Computed values

Compound	System	Method	Remark	Mean ICOHP per I–Si bond, added I with 1 Si neighbours [eV]	Average I–Si ICOBI of added I atoms coordinated to 1 Si
Si(111), with one H on each top Si atom, after replacing 2.6 H per nm² by I	1.15 nm² cell	r2SCAN+rVV10	from a provisional projection	-5.21	0.92